First-principles data

We ran PBEsol on tetragonal B2PbSe4 [I422] and found that its bulk modulus is 46 GPa.
We ran WC on Ba3SrRh2O9 [P-3m1] (at 6 GPa) and found that its density of states within about 0.4 eV of the Fermi level is 0.458 states/eV per atom, its spin polarisation near the Fermi level is -31.59 % and its largest spin moment on one atom is 1.035 μB.
When orthorhombic MnScSn [Pnma] is calculated with PET-OMat-S (machine-learned potential), the volume is 20.2 Å³ per atom.
When tetragonal Ba2TlZn7 [P-4m2] is calculated with optPBE-vdW, the volume is 24.3 Å³ per atom.
When trigonal AlN6Sc4Y [P3m1] is calculated with rMS-RPBEl (remark: doubtful: it includes the strain energy of another functional's geometry), the energy of formation is -1.58 eV per atom.
We ran SCAN on rhombohedral ordered ScP0.5As0.5 [R-3m] and found that its density of states within about 0.2 eV of the Fermi level is 0.109 states/eV per atom.
We ran PBEsol on orthorhombic IrNi12Rh3 [Imm2] and found that its density of states within about 0.4 eV of the Fermi level is 1.454 states/eV per atom, its spin polarisation near the Fermi level is -45.80 % and its largest spin moment on one atom is 0.882 μB.
When cubic B3CHf4 [Pm-3m] is calculated with PBEsol (remark: doubtful: two programs disagree under PBEsol), the extinction coefficient at 589 nm is 2.820.
We ran r2SCAN on SrTlO6I [P312] (-1% uniaxial strain along [1-100]) and found that its energy relative to the unstrained cell is 0.539 meV/atom and its uniaxial stress, positive in tension is -1.018 GPa.
We ran r2SCAN on MoIr3Pt4 [I4/mmm] (on the lattice of MoCo3Pt4) and found that its mean distance to the nearest neighbour is 2.677 Å and its mean distance from the Ir site to its 12 nearest neighbours is 2.703 Å.
We ran PBEsol on orthorhombic Ca2O4Pt [Cmmm] (at 3 GPa) and found that its mean electron mass is 1.16 electron masses.
When PtMo2Se4Te2 [P-6m2] is calculated with LDA, the calculated band gap is 0.00 eV.